vdW-DF-cx run on alpha-Na2B4O7 in No. 2 finished: lattice constant a = 6.552 Å, lattice constant b = 8.616 Å, lattice constant c = 10.549 Å, cell angle α = 93.48 degrees, cell angle β = 94.78 degrees, cell angle γ = 90.73 degrees
optB88-vdW run on C15 GdFe2 in Fd-3m finished: volume = 15.9 Å³ per atom
r2SCAN+D3 run on trigonal Cs3Sb2Br9 in No. 164 finished: energy of formation = -1.35 eV per atom
r2SCAN+D4 run on rock-salt AgCl in Fm-3m finished: bulk modulus = 53 GPa [experiment: bulk modulus 44 GPa (adiabatic)]